formula, system, method, remark, net Mo deposition per ALD cycle at 400 °C [atoms/nm²], net Si deposition per ALD cycle at 400 °C [atoms/nm²]
Mo(PF3)6/Si3H8 thermal ALD of MoSi2 on Mo/Si-terminated tetragonal MoSi2(110), "doses: 10 Pa for 2 s then 100 Pa for 10 s, with 5 s purges", a mean-field microkinetic model on RPBE//rev-vdW-DF2 (worse than guessing on published processes), "this model missed its lab check; no growth of MoSi2; that may be false, as this functional puts deposition too far uphill", 0.00, 0.00